Calculated properties

Task: estimate the ωB97M-V//ωB97X-D3(BJ) result for gaseous IrCl(OH) (name: chloro(hydroxo)iridium) (remark: not checked against measurements; a ground state's spin is unsure; spin-contaminated).
Answer: adiabatic IP 9.50 eV

Task: estimate the PBE0-D3(BJ)//ωB97X-D3(BJ) result for gaseous AlH2(NH2) (name: amidodihydridoaluminium) (remark: not checked against measurements).
Answer: adiabatic IP 9.35 eV

Task: estimate the ωB97M-V//ωB97X-D3(BJ) result for gaseous FeI2 (name: iron diiodide) (remark: not checked against measurements; unsure, as CCSD(T) disagrees; a ground state's spin is unsure).
Answer: adiabatic IP 9.54 eV

Q: What does CCSD(T)//ωB97X-D3(BJ) give for gaseous AlBrI (name: bromoiodoaluminium)?
A: The adiabatic IP is 7.33 eV.